{"formula": "Si2H6/a-SiO2 (dried surface, strained exposed Si, 1.4 free OH nm⁻²)", "case": "molecular adsorbate, areal density 0.69 nm⁻²", "xc": "r²SCAN+rVV10", "remark": "one small patch, and a learned potential made the glass; the surface is metastable, as it has a lower form; at best metastable, as a reacted form is lower in r2SCAN+rVV10", "vacuum level shift on adsorption [eV]": -0.08}
{"formula": "Cl adatom on Mo(321) precovered with 7.2 Cl atoms per nm²", "case": "surface cell area 1.11 nm²", "xc": "rev-vdW-DF2", "shortest bond from adsorbate Cl to surface Mo [Å]": 2.46}